Cd2MgZnTe4 (P-42m) by GGA-PBEsol -> volumetric mass density 5.331 g/cm3, mean NN distance 2.699 Å, Zn–neighbour distance averaged over the 4 closest atoms 2.644 Å, Mg–neighbour distance averaged over the 4 closest atoms 2.779 Å
Ba6SiGeO10 (I-42m) by GGA-PBEsol -> volumetric mass density 6.048 g/cm3, mean NN distance 2.132 Å, lattice parameter a 7.227 Å, length of lattice vector c 11.40 Å, Ge–neighbour distance averaged over the 4 closest atoms 1.764 Å, Si–neighbour distance averaged over the 4 closest atoms 1.655 Å